Computed values

A Pt self-interstitial (Pt_i) in rhombohedral PtS2 (platinum disulfide) (space group R-3m) was studied in HSE06 hybrid DFT (remark: further charges may be stable), where its double donor level (1+/2+) above Ev equals 0.98 eV, its double donor level (1+/2+) below Ec equals 1.10 eV, its donor level (0/1+) above Ev equals 1.31 eV and its donor level (0/1+) below Ec equals 0.76 eV.
Within r2SCAN meta-GGA, monoclinic KVP2S7 (space group C2) is found to have an rms vibrational amplitude of potassium along a single axis at T = 0 K of 0.089 Å, an rms vibrational amplitude of vanadium along a single axis at T = 0 K of 0.049 Å, an rms vibrational amplitude of phosphorus along a single axis at T = 0 K of 0.050 Å and an rms vibrational amplitude of sulfur along a single axis at T = 0 K of 0.060 Å.